Computed values

When wurtzite AlN with Sc on 8.33% of the cation sites ((0001) film at +2% biaxial strain, one quasi-random Al44Sc4N48 cell, uniform polarization reversal through the layered hexagonal structure) is calculated with r2SCAN+rVV10 (remark: this method missed its lab check; real films switch at far lower fields), the forward intrinsic coercive field (maximum-slope estimate from the switching path) is 25.4 MV/cm and the E_c,int from the path's maximum slope, backward direction is 25.5 MV/cm.
When w-AlN:La with La at 16.7% of cation sites (zero stress, one Al40La8N48 SQS supercell, coherent switching path through the planar layered-hexagonal structure) is calculated with DFT (LDA) (remark: the same calculation in r2SCAN+rVV10 missed its lab check; real films switch at far lower fields), the forward intrinsic coercive field (maximum-slope estimate from the switching path) is 35.6 MV/cm and the E_c,int from the path's maximum slope, backward direction is 32.4 MV/cm.
We ran DFT (PBEsol) on wurtzite GaN with Sc on 50% of the cation sites (stress-free, one quasi-random Ga24Sc24N48 cell, uniform polarization reversal through the layered hexagonal structure) (remark: the same calculation in r2SCAN+rVV10 missed its lab check; real films switch at far lower fields) and found that its forward intrinsic coercive field (maximum-slope estimate from the switching path) is 7.0 MV/cm and its E_c,int from the path's maximum slope, backward direction is 6.9 MV/cm.
When polar Pca2₁ ZrO2 with cation-site fractions of 12.5% Lu and 12.5% Nb (unstressed, a single quasi-random Zr24Lu4Nb4O64 supercell, uniform P reversal in which polar and spacer layers trade places) is calculated with DFT (r2SCAN) (remark: the same calculation in r2SCAN+rVV10 missed its lab check; another path to the same state is lower; real films switch at far lower fields), the forward intrinsic coercive field (maximum-slope estimate from the switching path) is 9.3 MV/cm and the E_c,int from the path's maximum slope, backward direction is 10.2 MV/cm.
We ran r2SCAN+rVV10 on polar orthorhombic (Pca21) Hf0.5Zr0.5O2 with Ti on 12.5% of the cation sites (stress-free, one quasi-random Hf14Zr14Ti4O64 cell, uniform polarization reversal through the tetragonal structure) (remark: this method missed its lab check; the tetragonal structure is distorted; real films switch at far lower fields) and found that its forward intrinsic coercive field (maximum-slope estimate from the switching path) is 8.0 MV/cm and its E_c,int from the path's maximum slope, backward direction is 12.9 MV/cm.
We ran DFT (r2SCAN) on ZrO2:Gd (Pca2₁, 6.25% cation-site substitution, 1.56% of O sites vacant for charge balance) ((111)-oriented film at -2% epitaxial strain, biaxial, one Zr30Gd2O63 special quasirandom structure, uniform switching in which polar layers become spacers and vice versa) (remark: the same calculation in r2SCAN+rVV10 missed its lab check; the polar phase is strongly distorted; real films switch at far lower fields) and found that its forward intrinsic coercive field (maximum-slope estimate from the switching path) is 3.7 MV/cm and its E_c,int from the path's maximum slope, backward direction is 3.7 MV/cm.
We ran DFT (r2SCAN) on polar Pca2₁ HfO2 with cation-site fractions of 3.12% Sc and 3.12% Nb (unstressed, a single quasi-random Hf30ScNbO64 supercell, uniform P reversal in which polar and spacer layers trade places) (remark: the same calculation in r2SCAN+rVV10 missed its lab check; another path to the same state is lower; real films switch at far lower fields) and found that its forward intrinsic coercive field (maximum-slope estimate from the switching path) is 18.4 MV/cm and its E_c,int from the path's maximum slope, backward direction is 18.9 MV/cm.
When polar orthorhombic (Pca21) HfO2 with Sc on 3.12% of the cation sites and Ta on 3.12% of the cation sites (stress-free, one quasi-random Hf30ScTaO64 cell, uniform polarization reversal with the polar and spacer layers swapping roles) is calculated with DFT (r2SCAN) (remark: the same calculation in r2SCAN+rVV10 missed its lab check; real films switch at far lower fields), the forward intrinsic coercive field (maximum-slope estimate from the switching path) is 19.1 MV/cm and the E_c,int from the path's maximum slope, backward direction is 19.5 MV/cm.
When o-Hf0.5Zr0.5O2 (Pca2₁, polar) (unstressed, a single quasi-random Hf16Zr16O64 supercell, uniform P reversal in which polar and spacer layers trade places) is calculated with DFT (LDA) (remark: the same calculation in r2SCAN+rVV10 missed its lab check; another path to the same state is lower; real films switch at far lower fields), the forward intrinsic coercive field (maximum-slope estimate from the switching path) is 21.7 MV/cm and the E_c,int from the path's maximum slope, backward direction is 21.8 MV/cm.
When Zn-Ti co-doped wurtzite GaN with 12.5% Zn and 12.5% Ti on the cation sites (zero stress, one Ga36Zn6Ti6N48 SQS supercell, coherent switching path through the planar layered-hexagonal structure) is calculated with DFT (PBEsol) (remark: the same calculation in r2SCAN+rVV10 missed its lab check; real films switch at far lower fields), the forward intrinsic coercive field (maximum-slope estimate from the switching path) is 26.8 MV/cm and the E_c,int from the path's maximum slope, backward direction is 27.7 MV/cm.
When Ge-doped polar orthorhombic ZrO2 (Pca2₁) with Ge on 6.25% of cation sites (biaxially strained (-3%) (001) film, single Zr30Ge2O64 SQS, coherent polarization reversal through the tetragonal structure) is calculated with DFT (PBEsol) (remark: the same calculation in r2SCAN+rVV10 missed its lab check; real films switch at far lower fields), the forward intrinsic coercive field (maximum-slope estimate from the switching path) is 9.0 MV/cm and the E_c,int from the path's maximum slope, backward direction is 8.9 MV/cm.
When polar Pca2₁ HfO2 with cation-site Al and anion-site F fractions of 12.5% and 6.25% respectively (zero external stress, single Hf28Al4O60F4 SQS cell, concerted ferroelectric switching via tetragonal geometry) is calculated with DFT (r2SCAN) (remark: the same calculation in r2SCAN+rVV10 missed its lab check; a more distorted form of the stress-free polar phase is lower; the tetragonal structure is distorted; real films switch at far lower fields), the forward intrinsic coercive field (maximum-slope estimate from the switching path) is 15.7 MV/cm and the E_c,int from the path's maximum slope, backward direction is 14.2 MV/cm.
When Hf0.5Zr0.5O2:Sr (Pca2₁, 3.12% cation-site substitution, 1.56% of O sites vacant for charge balance) (zero stress, single Zr16Hf15SrO63 SQS, homogeneous polarization switching via Pbcm, O ions crossing the cation planes) is calculated with DFT (PBEsol) (remark: the same calculation in r2SCAN+rVV10 missed its lab check; real films switch at far lower fields), the forward intrinsic coercive field (maximum-slope estimate from the switching path) is 16.9 MV/cm and the E_c,int from the path's maximum slope, backward direction is 17.3 MV/cm.
We ran DFT (LDA) on w-Al0.75Sc0.25N:Y with Y at 8.33% of cation sites ((0001) epitaxial film, biaxial strain of +3%, alloy modelled by one Al32Sc12Y4N48 SQS, spatially uniform P reversal passing through hexagonal BN-like layers) (remark: the same calculation in r2SCAN+rVV10 missed its lab check; real films switch at far lower fields) and found that its forward intrinsic coercive field (maximum-slope estimate from the switching path) is 9.6 MV/cm and its E_c,int from the path's maximum slope, backward direction is 8.2 MV/cm.
When polar orthorhombic (Pca21) HfO2 ((111) film at 0% biaxial strain, uniform polarization reversal with oxygen crossing the cation planes, through Pbcm) is calculated with DFT (PBEsol) (remark: the same calculation in r2SCAN+rVV10 missed its lab check; real films switch at far lower fields), the forward intrinsic coercive field (maximum-slope estimate from the switching path) is 18.1 MV/cm and the E_c,int from the path's maximum slope, backward direction is 18.1 MV/cm.
We ran DFT (LDA) on polar Pca2₁ ZrO2 with cation-site Ga and anion-site F fractions of 6.25% and 3.12% respectively (unstressed, a single quasi-random Zr30Ga2O62F2 supercell, uniform P reversal in which polar and spacer layers trade places) (remark: the same calculation in r2SCAN+rVV10 missed its lab check; real films switch at far lower fields) and found that its forward intrinsic coercive field (maximum-slope estimate from the switching path) is 9.1 MV/cm and its E_c,int from the path's maximum slope, backward direction is 5.4 MV/cm.